Simulation summary

## wurtzite GaN in P63mc, defect pair of S replacing N and Fe replacing Ga, charge +1, C3v symmetry, local vibrational mode: the highest of 2, mainly a stretch of Fe-S, in a phonon gap
PBEsol at r2SCAN's lattice results
remark: its lab check passed, but had no case like this
harmonic wavenumber ν̃: 383 cm-1

## MnP-type NiSi(010) / Si-terminated fluorite NiSi2(111) junction, listed bottom to top, common cell with 4:9 surface unit cells, peak strain 1.7%, successive crystals' close-packed directions rotated 13°
DFT (r2SCAN) results
remark: an idealized interface
sum of net atomic Bader charges in the bottom NiSi per unit area: -0.2 e/nm²
net Bader charge per unit area on the top NiSi2: 0.2 e/nm²

## ZrPd2 in I4/mmm, at the r2SCAN equilibrium geometry
hybrid DFT (HSE06) results
remark: the lattice has imaginary phonons at 295 K in one or more functionals
Fermi velocity averaged over the Fermi surface: 6.08 ×10⁵ m/s

## Mo(110) surface with a 1/2 ML (2×1) oxygen overlayer in threefold sites, surface Mo atom (bonded to O and 10 Mo, and to C of the adsorbate; 1.1 Å below the adsorbate-free surface's top heavy atom) beside intact adsorbed 3-hexyne, at a coverage of 0.89/nm²
r2SCAN+rVV10 results
remark: a bond of the surface opens
length of the Mo–O bond: 2.05 angstrom
shortest Mo-Mo bond distance: 2.66 angstrom
d_max(Mo–Mo): 3.25 angstrom
surface–adsorbate Mo–C bond length: 2.17 angstrom

## one Pb atom on free-standing monolayer 1H-WSe2 with one W vacancy, where it lands from below
r2SCAN+rVV10 results
QB(Pb): 0.83 e
Hirshfeld spin moment of Pb: 0.05 Bohr magnetons
total magnetic moment: 2 Bohr magnetons
nearest-neighbor Pb–Se distance: 2.69 angstrom

## intermediate in the aqueous cleavage of the Si-H bond of Si(OSiH3)(SiH3)2-H (a cluster model of silicon's native oxide) by HF2⁻, 3 further explicit waters, etchant at 1 mol/L, associative path; at this point: adduct
B3LYP-D4/C-PCM results
Si-H bond distance (bond to the leaving group): 1.477 angstrom
Si-F bond length (entering group): 2.316 angstrom
∠(new ligand–central atom–leaving group): 78 °

## 4H-SiC in P63mc, defect pair of H in an interstitial position and O replacing C, 4H host, C1-symmetric defect of net charge +1
RPBE at r2SCAN's lattice results
remark: the structure may be metastable in r2SCAN
d_min(H–Si) at the defect: 1.525 angstrom
interatomic distance d_O–Si from the defect O, averaged over 2 adjacent Si atoms: 1.778 angstrom

## lutetium-doped wurtzite AlN (41.7% of cation sites), σ = 0, Al28Lu20N48 SQS (one configuration), homogeneous P reversal, wurtzite → h-BN-like → inverted wurtzite
DFT-LDA results
remark: the same calculation in r2SCAN+rVV10 missed its lab check; real films switch at far lower fields
forward-switching intrinsic Ec, from the steepest gradient of the energy–polarization path: 12.0 MV/cm
backward intrinsic coercive field (maximum-slope estimate from the switching path): 13.5 MV/cm

## scission of surface-bound CHCHCCH into surface-bound CHCHC and CH on the Al termination of θ-CuAl2(001)
optB88-vdW//rev-vdW-DF2 results
remark: not checked against measurements
reaction energy for separately adsorbed reactants and products: -0.50 eV

## amorphous mixed oxide of indium, gallium and zinc in the atomic proportions 5:1:6, Zn atom (bonded to 5 O; 2.29 Å from the defect) at interstitial H (charge -1; as a hydroxyl; nearest metals Zn at 2.3 Å, Zn at 2.3 Å, Zn at 2.5 Å, In at 2.6 Å and Ga at 2.7 Å)
HSE06 on r2SCAN geometries results
remark: such values missed their lab check; a learned potential made the glass; it may ionize in a larger cell; metals trap two of the electrons, and in HSE06 such forms are almost never as stable as charge +1; includes a lasting rearrangement of the glass
nuclear quadrupole coupling constant C_Q of ⁶⁷Zn: -11.2 MHz

## step AlCl(ad) + H(ad) → Al(ad) + HCl(ad) on the Al termination of Al3Ti(110)
harmonic transition-state theory on RPBE//rev-vdW-DF2 results
log10 of the forward rate coefficient in s⁻¹ per surface site at 200 °C, for unit coverages of the reactants: -5.9
log10 of the forward rate coefficient in s⁻¹ per surface site at 300 °C, for unit coverages of the reactants: -2.5
log10 of the forward rate coefficient in s⁻¹ per surface site at 400 °C, for unit coverages of the reactants: -0.1
log10(k_rev/s⁻¹) at 300 °C, per site at unit coverages: 8.5

## wurtzite GaN co-doped with Mg (4.17% of cation sites) and Ge (4.17% of cation sites), zero stress, single Ga44Mg2Ge2N48 SQS, monodomain state
DFT (r2SCAN) results
remark: the same calculation in r2SCAN+rVV10 missed its lab check
piezoelectric charge coefficient (d33): 2.6 pm/V
piezoelectric charge coefficient (d31): -1.4 pm/V
piezoelectric charge coefficient (d15): -3.0 pm/V
d33,f (clamped film, along c): 1.94 pm/V

## bare TiN(100), tricarbonyl(trimethylenemethane)ruthenium adsorbed on a full inhibitor layer of N,N-dimethylaniline (bound by PhNMe2 → C8H10N* + ½ H2; 2.2 per nm²), 1.78 nm² cell, gas at 10 Pa
transition-state theory on optB88-vdW//r2SCAN+rVV10 results
remark: not checked against measurements; its electronic state is in doubt; with estimated vibrations
log10 θeq of the intact molecule at 250 °C, neglecting reactions: -7.8

## amorphous Al2O3 surface at a coverage of 7.2 F atoms per nm², surface F atom (bonded to 2 Al; 2.4 Å below the adsorbate-free surface's top heavy atom) beside intact adsorbed BCl3, at a coverage of 0.90/nm²
r2SCAN on r2SCAN+rVV10 geometries results
remark: one small patch, and a learned potential made the glass; the surface is metastable, as it has a lower form; partly dissociated, with a bond stretched by over 18%; at best metastable, as a reacted form is lower; a bond of the surface opens
ground-state Bader charge of F: -0.89 e
Bader charge on F in the core-hole state, including the charge of the hole: -0.07 e

## tetragonal (P42/nmc) ZrO2 with Ba on 3.12% of the cation sites and compensating vacancies on 1.56% of the O sites, clamped to the polar phase's (111) plane at +2% biaxial strain, in its own lowest orientation, one quasi-random Zr31BaO63 cell
DFT (PBEsol) results
remark: not checked against measurements; the tetragonal cell is distorted, and is tetragonal only on average
short lattice constant of the pseudocubic cell: 5.121 angstrom
second-longest pseudocubic lattice parameter: 5.144 angstrom
max(apc, bpc, cpc): 5.217 angstrom

## Si occupying an Al site at the coincidence-site-lattice Σ3 (112)[1-10] symmetric tilt boundary in L1_2 Al3Sc, area per solute atom of 1.64 nm²
DFT (r2SCAN) results
remark: not checked against measurements
solute segregation energy to the energetically preferred site from a substitutional site in bulk Al3Sc (negative if bound): -0.65 eV